## α-cristobalite SiO2(101) at a single-silanol coverage of 4.9 groups/nm², etch step (*O)3SiF + H2O(g) → (*O)2SiF(OH) + *OH (H2O breaking the Si-O back bond; biaxially strained by -2%), 1.57 nm² supercell
r2SCAN+rVV10 results
highest occupied level of the slab (before the step, relative to vacuum): -8.26 eV
lowest unoccupied level of the slab (before the step, relative to vacuum): -1.50 eV
change in the cell's outward dipole (at the transition state, from the surface before the step): 0.20 e Å